Computed values

| Formula | Symmetry | Functional | Result |
|---|---|---|---|
| CrO12P3Ti2 | C2/c | r²SCAN+U | nearest neighbours (P–O) 1.52 Å; nearest neighbours (Ti–O) 1.91 Å; nearest neighbours (Cr–O) 2.09 Å |
| Al4Zn3 | C2/m | r²SCAN | nearest neighbours (Zn–Zn) 2.56 Å; nearest neighbours (Zn–Al) 2.60 Å |
| AlCo8Sc3 | R3m | r²SCAN | nearest neighbours (Co–Co) 2.38 Å; nearest neighbours (Sc–Co) 2.75 Å; nearest neighbours (Co–Al) 2.78 Å |
| Fe3Sc2W | P63/mmc | r²SCAN | nearest neighbours (Fe–Fe) 2.47 Å; nearest neighbours (W–Fe) 2.54 Å; nearest neighbours (Sc–Fe) 2.90 Å |
| Fr2CaCl4 | I4/mmm | r²SCAN+rVV10 | nearest neighbours (Ca–Cl) 2.68 Å; nearest neighbours (Fr–Cl) 3.50 Å |
| SbSe2Y4 | Cmcm | r²SCAN+rVV10 | nearest neighbours (Y–Se) 2.76 Å; nearest neighbours (Y–Sb) 3.04 Å |
| Sc2Rh5InGe2 | P4/mbm | r²SCAN | nearest neighbours (Rh–Ge) 2.43 Å; nearest neighbours (Sc–Ge) 2.71 Å; nearest neighbours (Rh–In) 2.76 Å |
| Co4Ge2V | R-3m | r²SCAN | nearest neighbours (Co–Ge) 2.35 Å; nearest neighbours (V–Co) 2.39 Å |
| C3Cr6N | C2/m | r²SCAN | nearest neighbours (Cr–N) 1.95 Å; nearest neighbours (Cr–C) 1.97 Å |
| GaLa4S2Se | P2/m | r²SCAN+rVV10 | nearest neighbours (La–S) 2.97 Å; nearest neighbours (La–Ga) 3.03 Å; nearest neighbours (La–Se) 3.06 Å |
| GeIr2Mg2 | P4/mbm | r²SCAN | nearest neighbours (Ir–Ge) 2.40 Å; nearest neighbours (Mg–Ir) 2.74 Å |
| AgAu6Ba12 | Im-3 | r²SCAN | nearest neighbours (Au–Au) 2.96 Å; nearest neighbours (Ba–Au) 3.20 Å; nearest neighbours (Ba–Ag) 4.20 Å |
| CFGdO3 | P-62m | r²SCAN | nearest neighbours (C–O) 1.28 Å; nearest neighbours (Gd–F) 2.26 Å |
| C4Ca3Rh | C2/m | r²SCAN | nearest neighbours (C–C) 1.29 Å; nearest neighbours (Rh–C) 1.97 Å; nearest neighbours (Ca–C) 2.54 Å |
| Al2BPd6 | Fm-3m | r²SCAN | nearest neighbours (Pd–B) 2.04 Å; nearest neighbours (Pd–Al) 2.82 Å |
| Ga4La2NiRh3 | P-4m2 | r²SCAN | nearest neighbours (Ni–Ga) 2.45 Å; nearest neighbours (Rh–Ga) 2.45 Å; nearest neighbours (La–Ga) 3.27 Å |